DFT results

IrInAs (F-43m) by LDA => density of electronic states g(E) within roughly 0.2 eV on either side of the Fermi level 0.482 states/eV per atom, mean magnitude of the group velocity on the Fermi surface 6.270 10⁵ m/s
tetradymite-type Sb2SeTe2, +2.25% [11-20] uniaxial strain by rev-vdW-DF2 => strain energy per atom 2.630 meV per atom, uniaxial stress (tension positive) 1.208 GPa